| Compound | Space group | Functional | Enthalpy of formation [eV per atom] | lab value |
|---|---|---|---|---|
| Mg3Cd | Pm-3m | MACE-MPA-0 (machine-learned potential) | -0.06 | Mg3Cd (DO19, P63/mmc): formation enthalpy = -22.6 kJ/mol |